We ran ωB97X-D3(BJ) on gaseous MoBr (name: molybdenum monobromide) and found that its Hirshfeld charge of the molybdenum atom is 0.31 e, its Hirshfeld charge of the bromine atom is -0.31 e, its Hirshfeld ρs(Mo) is 4.85 and its Hirshfeld ρs(Br) is 0.15. We ran ωB97X-D3(BJ) on gaseous MoBr(CO)2 (name: bromodicarbonylmolybdenum) (remark: a ground state's spin is unsure) and found that its Hirshfeld charge of the molybdenum atom is 0.41 e, its Hirshfeld charge of the bromine atom is -0.27 e, its net Hirshfeld charge of each carbonyl (CO) ligand is -0.07 e, its Hirshfeld ρs(Mo) is 2.54, its Hirshfeld ρs(Br) is 0.07 and its spin population per CO ligand (Hirshfeld) is 0.20. We ran ωB97X-D3(BJ) on gaseous MoCl4Br (name: bromotetrachloromolybdenum) and found that its Hirshfeld charge of the molybdenum atom is 0.63 e, its min. signed Hirshfeld charge on one Cl atom is -0.19 e, its most positive Cl net atomic charge by Hirshfeld partitioning is -0.05 e, its Hirshfeld charge of the bromine atom is -0.08 e, its Hirshfeld ρs(Mo) is 0.80 and its lowest Hirshfeld spin population among the chlorine atoms is -0.01. When gaseous MoCl3(PMe3)⁺ (triplet, cation of: trichloro(trimethylphosphine)molybdenum) is calculated with ωB97X-D3(BJ), the Hirshfeld charge of the molybdenum atom is 0.61 e, the q_Hirshfeld per Cl atom is -0.07 e, the Hirshfeld charge on the trimethylphosphine ligand is 0.60 e, the Hirshfeld ρs(Mo) is 1.57, the Hirshfeld spin population on each Cl atom is 0.12 and the Hirshfeld α − β electron population of the P(CH₃)₃ ligand is 0.07. When gaseous MoI4 (name: molybdenum tetraiodide) is calculated with ωB97X-D3(BJ), the Hirshfeld charge of the molybdenum atom is 0.34 e, the q_Hirshfeld per I atom is -0.09 e, the Hirshfeld ρs(Mo) is 1.56 and the Hirshfeld spin population on each I atom is 0.11. We ran ωB97X-D3(BJ) on gaseous MoCl(PMe3)⁺ (quintet, cation of: chloro(trimethylphosphine)molybdenum) and found that its Hirshfeld charge of the molybdenum atom is 0.63 e, its Hirshfeld charge of the chlorine atom is -0.17 e, its Hirshfeld charge on the trimethylphosphine ligand is 0.54 e, its Hirshfeld ρs(Mo) is 3.69, its Hirshfeld ρs(Cl) is 0.18 and its Hirshfeld α − β electron population of the P(CH₃)₃ ligand is 0.13. We ran ωB97X-D3(BJ) on gaseous MoCl3Br⁻ (quartet, anion of: bromotrichloromolybdenum) and found that its Hirshfeld charge of the molybdenum atom is 0.42 e, its min. signed Hirshfeld charge on one Cl atom is -0.39 e, its most positive Cl net atomic charge by Hirshfeld partitioning is -0.32 e, its Hirshfeld charge of the bromine atom is -0.40 e, its Hirshfeld ρs(Mo) is 2.47 and its lowest Hirshfeld spin population among the chlorine atoms is 0.12. We ran ωB97X-D3(BJ) on gaseous MoCl3 (name: molybdenum trichloride) and found that its Hirshfeld charge of the molybdenum atom is 0.56 e, its q_Hirshfeld per Cl atom is -0.19 e, its Hirshfeld ρs(Mo) is 2.69 and its Hirshfeld spin population on each Cl atom is 0.10. When gaseous MoOCl(OH) (name: chloro(hydroxo)oxomolybdenum) is calculated with ωB97X-D3(BJ), the Hirshfeld charge of the molybdenum atom is 0.77 e, the Hirshfeld (stockholder) charge of the terminal O directly attached to the central Mo is -0.33 e, the Hirshfeld charge of the chlorine atom is -0.25 e, the OH group charge (Hirshfeld) is -0.19 e, the Hirshfeld ρs(Mo) is 1.83 and the Hirshfeld spin population on the terminal O atom bonded to the central Mo is -0.03. We ran ωB97X-D3(BJ) on gaseous MoO2(NH2)2 (name: diamidodioxomolybdenum) and found that its Hirshfeld charge of the molybdenum atom is 0.94 e, its q_Hirshfeld per O atom is -0.37 e and its q_Hirshfeld per amido ligand is -0.10 e. We ran ωB97X-D3(BJ) on gaseous MoI5⁻ (triplet, anion of: molybdenum pentaiodide) and found that its Hirshfeld charge of the molybdenum atom is 0.30 e, its min. signed Hirshfeld charge on one I atom is -0.35 e, its most positive I net atomic charge by Hirshfeld partitioning is -0.20 e, its Hirshfeld ρs(Mo) is 1.70, its lowest Hirshfeld spin population among the iodine atoms is 0.02 and its maximum Hirshfeld spin population on a single I atom is 0.12. When gaseous MoOCl (name: chlorooxomolybdenum) is calculated with ωB97X-D3(BJ), the Hirshfeld charge of the molybdenum atom is 0.60 e, the Hirshfeld charge of the oxygen atom is -0.34 e, the Hirshfeld charge of the chlorine atom is -0.26 e, the Hirshfeld ρs(Mo) is 2.92, the Hirshfeld ρs(O) is 0.01 and the Hirshfeld ρs(Cl) is 0.07.